First-principles data

Q: What does r2SCAN give for La3Co3Sn (P63/m, #176)?
A: The Bader partial charge averaged over La sites is 1.13 e, the Bader partial charge averaged over Co sites is -0.59 e and the Bader partial charge averaged over Sn sites is -1.60 e.